Computed values

reaction Ti(N(CH3)2)3(Cp)* → Ti(N(CH3)2)2(Cp)* + N(CH3)2* on Si-terminated C54-TiSi2(111) precovered with 8.8 Cl per nm², 1.82 nm² surface supercell | rev-vdW-DF2 (remark: the surface itself rearranges; counts from the reactant's rearranged layer; the top may be too high, as its layer is in a higher form than the reactant's; may include a further rebuilding of the surface) | stretched Ti-N bond length in the TS geometry (bond breaking): 2.96 Å | magnitude of the imaginary frequency at the transition state in the rigid-slab approximation: 68 cm^-1 | Bader charge on the adsorbate in the transition state (net): 0.09 e | ZPE correction to the forward barrier: 0.08 eV